Calculated properties

WC run on ordered Hf₀.₅Zr₀.₅O₂ [P4̄m2, No. 115], -3% biaxial strain in the (100) plane finished: energy relative to the unstrained cell = 20.95 meV/atom, mean in-plane stress, positive in tension = -10.66 GPa
PET-MAD-S 1.6+D3(BJ) (machine-learned potential) run on wurtzite CdS [P63mc], -1.6% biaxial strain in the (0001) plane finished: energy relative to the unstrained cell = 3.630 meV/atom, mean in-plane stress, positive in tension = -1.440 GPa